| formula | space group | system | functional | polar phonon's effective energy [meV] | longitudinal modulus, as AMSET was given it [GPa] |
|---|---|---|---|---|---|
| MoSc2O6 | P4_2/mnm | temperature: 300, carriers: electrons, doping: 19 | DFT-r2SCAN | 69 | 315 |